Simulation summary

Crystal & Symmetry & Method & Result \\
\hline
cubic W$_3$N$_4$ & I-43d, No. 220 & HSE06 & calculated density 15.63 g cm⁻³; E$_{compound}$ − E$_{competing}$ phases 879 meV atom⁻¹ \\
triclinic NiCr$_3$Ru$_4$(BO$_3$)$_8$ & P1, No. 1 & r2SCAN & shear modulus 108 GPa; Young's modulus (Y) 276 GPa \\
CsMg6Ti11Cd3ZnB30 & P31m & PBEsol & net spin moment 0.00 Bohr magnetons per atom \\
monoclinic ZnMo$_2$O$_4$ & C2/c, No. 15 & r2SCAN+U & largest site-resolved magnetic moment 1.68 μB; saturation magnetization 0.00 T; energetic preference for ferromagnetism over the lowest-lying alternative ordering -201.1 meV per magnetic atom \\